Simulation summary

| formula | symmetry | case | functional | remark | result |
|---|---|---|---|---|---|
| InGaZnO₄ | #10 | complex formed by antisite Ga on the Zn sublattice and an O vacancy, cation-ordered structure, O site coordinated by 3 In + 1 Zn (mean distance 2.12 Å), total magnetic moment 0 μB for q = +3 and 1 μB for q = +2 | DD-r²SCAN | one charge is never the lowest (negative U); the pair isn't bound at some charges; such values missed their lab check | vertical photoionization energy (electron release from charge +2) 2.11 eV; vertical emission energy if radiative (hole capture at charge +2) 1.97 eV |
| Si(100)-(2×1), with one Cl on each dimer atom | - | one impact of a neutral 35 eV Ar atom, incident along the normal, aimed at a point 0.1 Å from the highest Si atom, on a line that passes 0.75 Å from Cl 1.9 Å above the top and 0.10 Å from Si at the top, slab at 0 K | DFT (r2SCAN) | not checked against measurements; one trajectory, not a mean | lasting energy change (of the relaxed slab and whatever left it, at rest, over the untouched slab and the free projectile) 4.81 eV |
| one Zn atom on free-standing graphene with a divacancy rebuilt as three pentagons and three heptagons | - | - | r²SCAN+rVV10 | not checked against measurements | barrier to pass through the sheet from where it lands 4.66 eV |
| gaseous Co(PF3)3 | - | name: tris(trifluorophosphine)cobalt | ωB97X-D3(BJ) | - | zero-point energy 0.866 eV |
| OH-terminated m-HfO₂(001) (7.6 bridging OH nm⁻²) | - | surface O atom (bonded to 2 Hf, and to Si of the adsorbate; level with the adsorbate-free surface's top heavy atom) beside the adsorbed product of the step O-H* + SiMe3(NMe2) → O-SiMe3* + HNMe2, adsorbed at an areal density of 0.95/nm² | HSE06 ΔSCF on r²SCAN+rVV10 geometries | its lab check passed, but had no case like this; the product may have lower forms | core-level O 1s binding energy (from the vacuum level of the adsorbate-free surface, calibrated to one measured line) 535.70 eV; core-level O 1s binding-energy shift (relative to the substrate's own line) 0.39 eV |
| W (110), bare | - | full inhibitor layer of phenylphosphonic acid (bound by PhPO3H2 → PC6H6O3* + ½ H2), inhibitor coverage 2.0 nm⁻² (molecules), 1.48 nm² cell | optB88-vdW//r²SCAN+rVV10 | r2SCAN+rVV10 missed its lab check on layers' densities and losses | mean reaction energy per molecule -4.55 eV; reaction energy of putting back the most weakly held molecule -4.30 eV |
| zinc-blende GeSi | #216 | interstitial N atom, ordered cell, defect charge -1, scattering by free carriers not included | PBEsol (partly with r²SCAN force constants) + T-matrix and Boltzmann transport | the same calculation in r2SCAN missed its lab check on dopants that give free carriers; from a small supercell, whose images affect the defect strongly; the real, disordered material conducts heat much less well | lattice thermal conductivity at 300 K (1e17 defects/cm³) 108 W/(m K); lattice thermal conductivity at 300 K (1e18 defects/cm³) 103 W/(m K); lattice thermal conductivity at 300 K (1e19 defects/cm³) 78.3 W/(m K); lattice thermal conductivity at 300 K (1e20 defects/cm³) 39.2 W/(m K); lattice thermal conductivity at 300 K (1e21 defects/cm³) 14.3 W/(m K) |
| reaction Rh(C2H4)2(acac)* → Rh(C2H4)2* + acac* on Rh(211) precovered with 11.2 B per nm² | - | 1.78 nm² cell, acac: acetylacetonate | rev-vdW-DF2 | this method missed its lab check on clean surfaces' barriers; DFT didn't follow the whole path | energy of the transition state relative to the gas-phase reactant -2.14 eV |
| amorphous SiO2 with 4.1 OH per nm² | - | reaction O-H* + MoO2Cl2 → O-MoO2Cl* + HCl at a full inhibitor layer of butyl(dimethylamino)dimethylsilane (bound by SiMe2(nBu)(NMe2) + H* → SiC6H15* + C2H7N; 2.1 per nm²), less one molecule per cell,, 1.45 nm² cell | ωB97M-V//r²SCAN+rVV10 | not checked against measurements; one patch of a glass that a learned potential made; the slab has a lower form | transition-state energy (relative to the separated reactants) 0.15 eV; activation barrier (from the adsorbed state) 0.82 eV; reaction energy (from the separated reactants to the adsorbed products) -0.46 eV; reaction energy (from the separated reactants to the separated products) -0.05 eV |
| scandium-doped wurtzite AlN (16.7% of cation sites) | - | (0001) layer biaxially strained by -3%, one quasi-random Al₄₀Sc₈N₄₈ structure, one polar domain | r²SCAN+rVV10 | not checked against measurements | piezoelectric constant d33,f of a clamped film (along its normal) 3.27 pm/V |
| tetragonal Mo₂N | - | r²SCAN geometry | LAK + Boltzmann transport with a constant mean free path | not checked against measurements; the lattice has imaginary phonons at 295 K in one or more functionals | transverse orbital magnetoresistance Δρ/ρ (averaged over three axes, with field times mean free path at 100 T nm) 1.4 %; transverse orbital magnetoresistance Δρ/ρ (averaged over three axes, with field times mean free path at 1000 T nm) 44 %; longitudinal orbital magnetoresistance Δρ/ρ (averaged over three axes, with field times mean free path at 100 T nm) 0.71 %; longitudinal orbital magnetoresistance Δρ/ρ (averaged over three axes, with field times mean free path at 1000 T nm) 20 % |
| polar orthorhombic (Pca21) Hf₀.₅Zr₀.₅O₂ with Er on 12.5% of the cation sites and compensating vacancies on 3.12% of the O sites | - | fully relaxed Hf₁₄Zr₁₄Er₄O₆₂ supercell, one special quasi-random structure | DFT (LDA) | not checked against measurements | lattice constant a 5.192 Å; lattice constant b 5.032 Å; lattice constant c 5.073 Å |
| EtSH adsorbed on hydroxylated wurtzite ZnO(0001), with 5.6 bridging OH per nm² | - | coverage 0.92 per nm², reacted: split into C2H5S (on Zn) and H (on O), 1 S-H bond opened | rev-vdW-DF2//r²SCAN+rVV10 | not checked against measurements; the slab has an unscreened polarization field; other products may be lower | reactive adsorption energy from the gas (negative if exothermic) -1.76 eV |
| gas-phase electron-impact dissociative ionization TaCl₃(OH) + e⁻ → Cl⁺ + TaCl₂(OH) + 2e⁻ | - | - | r²SCAN-D4//ωB97X-D3(BJ) | not checked against measurements; a ground state's spin is unsure | thermochemical threshold energy at 0 K 17.44 eV |
| AlH₂I adsorbed on the Al-terminated θ-CuAl₂(001) surface | - | - | rev-vdW-DF2 | this method missed its lab check | adsorption energy (negative if bound) -1.93 eV; formation energy (against Al(s), HI(g) and H2(g)) -1.98 eV |
| (110) surface of molybdenum with a 2×1 superstructure of oxygen in threefold hollows at half-monolayer coverage | - | F atom (in F4Mo; bonded to Mo, and to Mo of the surface) of reacted MoF6 (split into F4Mo (on Mo and O) and 2 × F (on Mo)), adsorbed at an areal density of 0.89/nm² | PBEsol ΔSCF on r²SCAN+rVV10 geometries | not checked against measurements; other products may be lower | core-level F 1s binding-energy shift (relative to F bonded to Mo in gaseous MoF6, after adding the adsorbate-free surface's work function) -3.72 eV |